HSE gives the (001) surface of HgS (mercury sulfide) (P4₂/mnm, no. 136) (12.5 Å thick film) (remark: doubtful: it includes the strain energy of another functional's geometry) a surface formation energy of 0.25 J m-2. r²SCAN+SOC predicts that Hg substituting for Al (site 2 of 6) in AgCu3Al6 (P3m1) (1 in 18) has a substitutional energy of 0.31 eV. MACE-MPA-0 (machine-learned potential) gives TiCoAl₂ (R3m, no. 160) a GH of 18.50 GPa, an isotropic Young's modulus in the Voigt–Reuss–Hill (VRH) scheme of 52.56 GPa, a c11 of 127.6 GPa, a c12 of 101.2 GPa, a c13 of 80.87 GPa and a c33 of 223.5 GPa. r²SCAN gives the (0001) surface of IrZn₂Ge (P6₃/mmc, no. 194) (12.3 Å thick film) a density of electronic states g(E) within roughly 0.2 eV on either side of the Fermi level of 0.194 states/eV per atom.